We ran r2SCAN ΔSCF on Bi on Si's site next to interstitial N in diamond cubic Si in Fd-3m (charge 0, atom: Bi with 4 Si at 2.62 to 2.83 Å, part of the defect) (remark: such values missed their lab check, which had only other elements; one k-point can split like atoms by about 0.3 eV; the frozen core may make Bi's shifts too large) and found that its ΔEB(Bi 4f) relative to Bi_Si (q = +1) is -0.88 eV, its initial-state contribution to the Bi 4f core-level shift relative to substitutional Bi on the Si site in charge state +1 is -0.83 eV and its final-state relaxation contribution to the Bi 4f BE shift (reference: Bi on the Si sublattice at charge +1) is -0.05 eV.

We ran r2SCAN ΔSCF on Bi on Al's site in α-Al2O3 in R-3c (charge 0, atom: Bi with 6 O at 2.14 to 2.34 Å, part of the defect) (remark: such values missed their lab check, which had only other elements; the frozen core may make Bi's shifts too large) and found that its ΔEB(Bi 4f) relative to Bi_Al (q = +2) is -2.38 eV, its initial-state contribution to the Bi 4f core-level shift relative to substitutional Bi on the Al site in charge state +2 is -2.66 eV and its final-state relaxation contribution to the Bi 4f BE shift (reference: Bi on the Al sublattice at charge +2) is 0.28 eV.